Calculated properties

With DFT (r2SCAN), we obtain for the (001) surface of TiTa2W4 [C2/m] (14.2 Å film) an electronic density of states near the Fermi level (within about 0.2 eV) of 0.723 states/eV per atom.
With DFT (LDA), we obtain for Pt2Sn3 [No. 167] (remark: doubtful) an electronic density of states near the Fermi level (within about 0.2 eV) of 0.365 states/eV per atom.
With DFT-PBEsol, we obtain for the (100) surface of YZrAs [I4/mmm] (4.0 Å film) an electronic density of states near the Fermi level (within about 0.2 eV) of 1.390 states/eV per atom.
Calculations on the (10-10) surface of ScPd6Sn2 [P-62m] (19.4 Å film) with r2SCAN+SOC yield an electronic density of states near the Fermi level (within about 0.2 eV) of 0.312 states/eV per atom.
With DFT (LDA), we obtain for Pt4AuCu(101) surface [No. 123] (10.7 Å film) an electronic density of states near the Fermi level (within about 0.2 eV) of 1.192 states/eV per atom.
Calculations on PuRu2Si2 [No. 139] with DFT (r2SCAN) yield an electronic density of states near the Fermi level (within about 0.2 eV) of 0.785 states/eV per atom, a spin polarisation near the Fermi level of 22.34 % and a maximum spin magnetic moment on a single atom of 5.037 Bohr magnetons.
Calculations on Y5NiAu4(101) surface [No. 123] (13.8 Å film) with hybrid DFT (HSE06) yield an electronic density of states near the Fermi level (within about 0.2 eV) of 0.547 states/eV per atom.
With WC, we obtain for the (10-10) surface of Sc6Zr2Ag [P-62m] (21.8 Å film) an electronic density of states near the Fermi level (within about 0.2 eV) of 1.399 states/eV per atom.